Simulation summary

With DFT-r2SCAN, we obtain for cubic Zr-Co-Rh-In compound ZrCoRhIn in F-43m a modulus of rigidity (G) of 72 GPa and a Young's modulus of 188 GPa. Calculations on Ni2MoO6 in P1 with r2SCAN+U yield a modulus of rigidity (G) of 52 GPa and a Young's modulus of 129 GPa. With DFT-PBEsol, we obtain for tetragonal Co-Rh-Be-Al compound Co2Rh4Be3Al2 in I4/mmm a modulus of rigidity (G) of 107 GPa and a Young's modulus of 275 GPa. With DFT-r2SCAN, we obtain for CoIrBe2 in Fm-3m (no spin) a modulus of rigidity (G) of 122 GPa and a Young's modulus of 312 GPa. With DFT-r2SCAN, we obtain for hexagonal magnesium titanium nitride Mg3Ti5N4 in P63/mmc a modulus of rigidity (G) of 86.6 GPa and a Young's modulus of 211 GPa. Calculations on monoclinic sodium iron iridium oxide Na2FeIrO6 in P21/c with r2SCAN+U yield a modulus of rigidity (G) of 55 GPa and a Young's modulus of 139 GPa. With DFT-r2SCAN, we obtain for rhombohedral BC3N in R3m a modulus of rigidity (G) of 476 GPa and a Young's modulus of 1036 GPa. With DFT-r2SCAN, we obtain for triclinic potassium cyanide in P1 a modulus of rigidity (G) of 3 GPa and a Young's modulus of 8 GPa.